{"formula": "amorphous Zr65La35 oxide", "xc": "DFT-r2SCAN", "remark": "a learned potential made the glass", "static dielectric constant": 23.551}
{"formula": "Hf0.59Al0.41O1.218N0.385 glass", "xc": "DFT-r2SCAN", "remark": "a learned potential made the glass", "static dielectric constant": 16.480}